DFT results

alpha-Ga4GeO8, N atom occupying an O lattice site, atomic position 4i: 0.11, 0, 0.7 / HSE06 / (0/+) donor level above the valence band 0.83 eV / (0/+) donor level below the conduction band 3.43 eV / (-/0) acceptor level above the valence band 2.65 eV / (-/0) acceptor level below the conduction band 1.62 eV
BeCN2 (I-4m2, No. 119), S atom occupying a N lattice site / HSE06 / (-/+) transition level above the valence band 2.17 eV / (-/+) transition level below the conduction band 2.84 eV / (2-/-) double acceptor level above the valence band 4.46 eV / (2-/-) double acceptor level below the conduction band 0.54 eV
tungstenite (WS2) (P6_3/mmc, No. 194), Al interstitial defect / DD-RSH-CAM (remark: further charges may be stable) / (2+/3+) triple donor level above the valence band 0.06 eV / (2+/3+) triple donor level below the conduction band 1.56 eV / (+/2+) double donor level above the valence band 0.39 eV / (+/2+) double donor level below the conduction band 1.23 eV / (0/+) donor level above the valence band 1.54 eV / (0/+) donor level below the conduction band 0.08 eV
orthorhombic FeSi2, B atom occupying a Si lattice site, Wyckoff site 16g, x = 0.13, y = 0.04, z = 0.73 / r2SCAN with HSE06 band edges / (-/0) acceptor level above the valence band 0.30 eV / (-/0) acceptor level below the conduction band 1.30 eV
AgNa3O2 (Ibam, No. 72), O-site vacancy / DD-RSH-CAM (remark: further charges may be stable) / (+/2+) double donor level above the valence band 0.54 eV / (+/2+) double donor level below the conduction band 3.04 eV / (0/+) donor level above the valence band 1.71 eV / (0/+) donor level below the conduction band 1.87 eV
AlN (F-43m), N on Al's site / DD-RSH-CAM / (+/2+) double donor level above the valence band 2.03 eV / (+/2+) double donor level below the conduction band 3.53 eV / (0/+) donor level above the valence band 2.97 eV / (0/+) donor level below the conduction band 2.60 eV / (-/0) acceptor level above the valence band 3.66 eV / (-/0) acceptor level below the conduction band 1.91 eV
In3BiS4 (Cc, No. 9), interstitial In / HSE06 / (0/+) donor level above the valence band 1.19 eV / (0/+) donor level below the conduction band 0.01 eV
AlZn2O2N (Cmc2_1, No. 36), N-site vacancy / HSE06 / (+/3+) transition level above the valence band 0.96 eV / (+/3+) transition level below the conduction band 2.35 eV